Calculated properties

* rutile germanium(IV) oxide, v_O, charge +1, spin 1/2, about C2v symmetry, nucleus: Ge with 5 O at 1.82 to 1.90 Å, with the most spin, mean of 2 alike: HSE06 (remark: this charge is never the stable one) ⁷³Ge quadrupolar coupling constant 18.2 MHz, quadrupolar asymmetry parameter η_Q 0.53, spin density integrated over the atom's Voronoi cell 0.220 electrons, local s-channel spin population (PAW-sphere projection) 0.052 electrons, integrated p spin density inside the atomic PAW sphere 0.048 electrons, d contribution to the site's PAW-sphere spin magnetisation 0.013 electrons